At the r²SCAN level, Pd4SnAs in Pnma, no. 62 shows a heat of formation of -0.46 eV atom⁻¹.
At the r²SCAN level, Zr5Au3 in P4/mmm, no. 123 shows a shear modulus of 39.0 GPa, a Young's modulus of elasticity of 106 GPa, a negative ratio of transverse to axial strain of 0.36, a D_calc of 10.4 g/cm^3, a bulk modulus B of 129 GPa and a universal elastic anisotropy (A_U) of 1.5.
According to r²SCAN, Hf6Zn5Ga in Immm has an average Bader volume of Hf of 16.7 Å^3, an average Bader volume of Zn of 18.3 Å^3 and an average Bader volume of Ga of 20.7 Å^3.
At the r²SCAN level, Sr3Pd2Cu3 in Cmcm shows an ε_2^inter(3 eV) of 7.9 and an ε_2^inter(5 eV) of 3.6.